DFT results

zirconium nickel phosphide (ZrNi₄P₂) in P4₂/mnm, neutral nickel vacancy, calculated in a cell of 28 atoms | BEEF-vdW | near-Fermi-level density of states (DOS, window half-width ≈ 0.4 eV) 0.723 states/eV per atom
Hf2ZrSnSe8 in P2/m, neutral Se vacancy (site 4 of 4), 24-atom cell, from the pure elements | r2SCAN+D3(BJ) | ΔE_f 4.2 eV
rhombohedral BaBiO3 in R-3, Pb substituting for Bi (site 1 of 2), 1 in 6 | r2SCAN | calculated E_LUMO − E_HOMO 0.000 eV
titanium zinc telluride (Ti₆ZnTe₂) in P-62m, (10-10) face, 6.1 Å thick layer | PET-MAD-S 1.6 (machine-learned potential) | E_surf 1.4 J/m^2
intermetallic ThIrAl in P31m | r2SCAN | near-Fermi-level density of states (DOS, window half-width ≈ 0.4 eV) 0.584 states/eV per atom
niobium nitride (Nb₃N₂) in R-3c, (0001) face, 10.3 Å thick layer | LDA (VWN) (remark: doubtful: it includes the strain energy of another functional's geometry) | E_surf 2.9 J/m^2
intermetallic Rh₂AgGa₂ in P4/mbm, neutral rhodium-on-silver antisite defect, calculated in a cell of 30 atoms | r2SCAN+SOC | near-Fermi-level density of states (DOS, window half-width ≈ 0.4 eV) 0.422 states/eV per atom
intermetallic Sc₃Ni₂Ga in P4/mmm, (101) face, 12.0 Å thick layer | LDA | calculated E_gap 0.0 eV
intermetallic WRu₃Al₂, (110)-oriented slab, parent-cubic {110} orientation, thickness of about 8 Å, with replacement of the outermost aluminum by nickel | HSE06 | electron work function 4.9 eV
Co4Pd3 in P3m1, Cd substituting for Pd (site 1 of 6), 5.56% Cd | r2SCAN | near-Fermi-level density of states (DOS, window half-width ≈ 0.4 eV) 0.832 states/eV per atom | spin polarisation in the vicinity of the Fermi level -66.93 % | total magnetic moment per cell 50.99 μB | max. atomic spin moment m_s 2.168 μB
lanthanum tin oxide (La₅Sn₂O₁₂) in C2/m, neutral oxygen vacancy (site 1 of 4), 38-atom cell, chemical potentials of the pure elements | PBEsol | ΔE_f 0.5 eV
intermetallic Cu₃Zn in I4/mmm, gold substitutional on copper (site 2 of 2), 1 in every 24 substituted | LDA | near-Fermi-level density of states (DOS, window half-width ≈ 0.4 eV) 0.268 states/eV per atom
barium iridium silicide (BaIr₄Si₄) in I4/m | MS-PBEl | near-Fermi-level density of states (DOS, window half-width ≈ 0.4 eV) 0.266 states/eV per atom
BaRhF6 in R-3m, Cl substituting for F, 1 in 18 | HSE06 | near-Fermi-level density of states (DOS, window half-width ≈ 0.4 eV) 0.000 states/eV per atom | total magnetic moment per cell 3 μB | max. atomic spin moment m_s 0.676 μB
AgCuP₂Se₂ in Pmc2₁ | r2SCAN | volume 21 A^3/atom
Rh4Al in I4/m, (110) surface, 8.4 Å film | HISS | near-Fermi-level density of states (DOS, window half-width ≈ 0.2 eV) 0.528 states/eV per atom